DFT results

r2SCAN+D3(BJ) predicts that C$_{14}$H$_{12}$N$_2$S$_4$ (space group No. 2) (P = 2 GPa) has a theoretical electronic band gap of 0.86 eV.

r²SCAN gives I6 Nb1 Rb2 (space group No. 225) a Hill-averaged Poisson ratio of 0.294, a polycrystalline longitudinal sound velocity of 2.088 km s⁻¹, a speed of sound (shear waves, polycrystal) of 1.128 km s⁻¹ and an elastic Debye temperature θ$_D$ of 107.6 K.

DFT-LDA predicts that Sr2ZrSnO6 (space group P21/c) (remark: doubtful: it includes the strain energy of another functional's geometry) has an E$_f$ of -3.32 eV/atom.

GGA-PBEsol gives Fe1 Ge2 Nb1 (space group No. 59) (↑↑↓↓ spin order) (remark: doubtful) a ΔE vs. the FM-start solution of 116.2 meV per Fe atom.

r²SCAN gives As1 Be1 P1 Sn1 (space group No. 9) a speed of sound (shear waves, polycrystal) of 3.317 km s⁻¹ and an elastic Debye temperature θ$_D$ of 395.9 K.

GW (G0W0 from PBE) gives α-lithium nitride (+2.4% biaxial strain in (0001), no Poisson relaxation) a theoretical electronic band gap of 1.66 eV. In the lab, unstrained Li3N (P6/mmm) shows a band gap of 2.2 eV (300 K).

GGA-PBEsol gives Cu4 La1 Mg2 Sm1 (space group No. 187) (under uniaxial strain of +1% in the [0001] direction) a theoretical electronic band gap of 0.00 eV.

r²SCAN gives Al3 N2 Sb1 (space group No. 71) a volume of 14.9 Å³ per atom.